{"formula": "clean nickel (111) surface", "case": "ordered monolayer of the alkyne C8H6 (R-C≡CH → RCC* + ½ H2, R = phenyl), grafting density 4.81 molecules/nm², 2 per simulation cell", "xc": "rev-vdW-DF2", "remark": "not checked against measurements; uncertain by about 0.2 μB", "adsorption-induced change in the spin magnetic moment of the ferromagnetic slab [μB per molecule]": -1.4}
{"formula": "clean cobalt (0001) surface", "case": "ordered monolayer of the sulfonic acid C6H6O3S (R-SO3H → RSO3* + ½ H2, R = phenyl), grafting density 3.17 molecules/nm², 1 per simulation cell", "xc": "rev-vdW-DF2", "remark": "not checked against measurements; uncertain by about 0.2 μB", "adsorption-induced change in the spin magnetic moment of the ferromagnetic slab [μB per molecule]": 0.1}